DFT results

| Formula | Symmetry | Case | Functional | Remark | Result | observed |
|---|---|---|---|---|---|---|
| Ba$_{2}$ScSbO$_{6}$ | Fm$\bar{3}$m, #225 | - | PBE | - | bulk modulus B 136 GPa | - |
| cubic BaTiO$_{3}$ | Pm$\bar{3}$m, #221 | under uniaxial strain of -3.6% in the [111] direction, other dimensions fixed | PBEsol | - | elastic strain energy 18.80 meV/atom; uniaxial stress (+ tensile, − compressive) -13.87 GPa | - |
| CSi$_{9}$ | I$\bar{4}$, #82 | shear strain of +3% between the [100] and [001] directions | HSE03 | - | computed minimum direct energy gap 1.461 eV | - |
| Au$_{3}$Ag$_{3}$Sn$_{2}$ | Pmm2, #25 | uniaxial strain ε = +0.8% along [010] | PBEsol | - | computed bandgap 0.00 eV | - |
| 15R-ZnS | - | at a pressure of 6 GPa | PBEsol | - | length of lattice vector a 3.700 angstrom; c 45.46 angstrom; calculated density 4.505 g cm⁻³; average nearest-neighbor distance ⟨d$_{NN}$⟩ 2.267 angstrom; minimum first-shell coordination distance d$_{min}$ of Zn 2.266 angstrom; largest Zn–ligand distance in the first coordination shell 2.271 angstrom | ZnS (15R, R3m) at ambient pressure: a = 3.82, c = 46.8 Å (hexagonal axes); ZnS (phase not stated) at ambient pressure: density 4 g/cm³ |
| ordered LaTa$_{0.5}$Nb$_{0.5}$O$_{4}$ | C2, #5 | - | r2SCAN | - | V/N 13.8 Å3/atom | - |
| CoNi$_{2}$Si$_{6}$ | Cmmm, #65 | - | LDA | - | total energy with respect to the I4/mmm-ordered phase -2.443 meV/atom | - |
| HfTa$_{2}$C$_{3}$ | Immm, #71 | under biaxial strain of -1% in the (001) plane | LDA | - | V/N 10.9 Å3/atom | - |
| TiOF | R$\bar{3}$m, #166 | - | PET-OMat-S (machine-learned potential) | - | V/N 10.5 Å3/atom | - |
| CoFePt2Ni4 | Pmmm | - | PET-OMat-S (machine-learned potential) | - | bulk modulus B 162 GPa | - |
| PtGeSeTe | P4/mmm | - | r2SCAN+SOC | doubtful | average DOS within approximately ±0.2 eV of the Fermi level 0.368 states/eV per atom | - |
| CoAl$_{2}$ | P$\bar{3}$m1, #164 | - | LDA | - | V/N 12.8 Å3/atom | - |